DFT results

GGA-PBEsol gives a rutile TiO₂ supercell (8 formula units) with 1 Ge substituting for Ti ((001) film at +2% biaxial strain, space group P1, the ideal rutile cell's axes a ≤ b, single domain at 0 K and fixed strain) (remark: the same calculation in r2SCAN+rVV10 missed its lab check; functionals disagree on whether it's polar; the cell is polar, so this may be a frozen ferroelectric's response; undoped rutile TiO2 comes out much too soft) an out-of-plane dielectric constant between fields of ±1 MV/cm of 190, a field-induced polarization perpendicular to the film at 1 MV/cm, for the stiffer field polarity of 16.28 μC cm⁻² and an ESD (1 MV/cm, field normal to film, stiffer sense) of 7.43 J/cm³.